DFT results

isolated system of one neutral indium atom and one neutral iodine atom, energetically lowest electronic state obtained by scalar-relativistic r2SCAN -> E(next) − E(lowest) for the electron configurations found at R = 0.6 Å 0.17 eV, E(next) − E(lowest) for the electron configurations found at R = 0.7 Å 0.70 eV, E(next) − E(lowest) for the electron configurations found at R = 0.9 Å 0.52 eV
isolated system of one neutral helium atom and one neutral technetium atom, energetically lowest electronic state obtained by scalar-relativistic r2SCAN -> E(next) − E(lowest) for the electron configurations found at R = 1.5 Å 0.19 eV, E(next) − E(lowest) for the electron configurations found at R = 1.6 Å 0.17 eV, E(next) − E(lowest) for the electron configurations found at R = 1.8 Å 0.05 eV, E(next) − E(lowest) for the electron configurations found at R = 2 Å 0.04 eV, E(next) − E(lowest) for the electron configurations found at R = 2.2 Å 0.09 eV, E(next) − E(lowest) for the electron configurations found at R = 2.4 Å 0.12 eV
isolated system of one neutral bromine atom and one neutral osmium atom, energetically lowest electronic state obtained by scalar-relativistic r2SCAN -> E(next) − E(lowest) for the electron configurations found at R = 0.4 Å 0.84 eV, E(next) − E(lowest) for the electron configurations found at R = 1 Å 0.96 eV, E(next) − E(lowest) for the electron configurations found at R = 1.1 Å 0.14 eV, E(next) − E(lowest) for the electron configurations found at R = 1.4 Å 0.54 eV, E(next) − E(lowest) for the electron configurations found at R = 1.5 Å 0.03 eV, E(next) − E(lowest) for the electron configurations found at R = 1.6 Å 0.50 eV
system of two uncharged Re atoms in free space, energetically lowest electronic state obtained by scalar-relativistic r2SCAN -> E(next) − E(lowest) for the electron configurations found at R = 1 Å 0.31 eV, E(next) − E(lowest) for the electron configurations found at R = 1.1 Å 0.26 eV, E(next) − E(lowest) for the electron configurations found at R = 1.2 Å 0.15 eV, E(next) − E(lowest) for the electron configurations found at R = 1.3 Å 0.02 eV, E(next) − E(lowest) for the electron configurations found at R = 1.4 Å 0.06 eV, E(next) − E(lowest) for the electron configurations found at R = 1.5 Å 0.10 eV